Calculated properties

Formula	Symmetry	Case	Method	Remark	Result
Cr2Mn	-	(0001)-cut slab, about 12 Å thick ({111} on the underlying cubic axes)	r²SCAN	-	work function Φ 4.08 eV
Sr2BeP2	#36	neutral Li at an interstitial site, 30-atom cell, from the pure elements	HSE06	doubtful: it includes the strain energy of another functional's geometry	formation energy E_f 0.18 eV
FePdAl2	#123	(1 1 0) face, 6.2 Å film	r²SCAN	-	density of electronic states g(E) within roughly 0.2 eV on either side of the Fermi level 0.484 states/eV per atom; spin polarization P close to the Fermi level -35.03 %; largest on-site spin moment 2.266 μB
tetragonal strontium molybdate	-	Mo-site Sb, 1 in 4	PBEsol	doubtful: it relaxed to a cell whose proportions differ from the given one's by over 8%	net spin magnetization integrated over the cell 1 μB; largest on-site spin moment 0.131 μB
IrCuAl2	#67	(1 1 0) face, 8.6 Å film	PBEsol	-	surface formation energy 1.81 J/m2
LuAlH4F2	#139	-	WC	doubtful: it includes the strain energy of another functional's geometry	ΔE_mix vs. Fm-3m LuAlF6 and Fm-3m LuAlH6 6.173 meV/atom
potassium azide	#166	(11-20) face, 8.3 Å film	optB88-vdW	-	VBM depth below vacuum 4.91 eV
Ni4Zn	#87	(1 1 0) face, 7.8 Å film	HSE06	doubtful: it includes the strain energy of another functional's geometry	surface formation energy 1.82 J/m2